Calculations on trigonal BaCaSi₂Zn₂ (P3̄m1) with DFT (r2SCAN) yield a computed energy gap of 0.00 eV.
With DFT (r2SCAN), we obtain for tetragonal GaNiTa₄ (I422) a computed energy gap of 0.00 eV.
Calculations on triclinic BrSe₃TeW (P1̄) with r²SCAN+rVV10 yield a computed energy gap of 1.43 eV.
Calculations on tetragonal Fr₂NpO₄ (I4/mmm) with hybrid DFT (HSE06) yield a computed energy gap of 3.31 eV.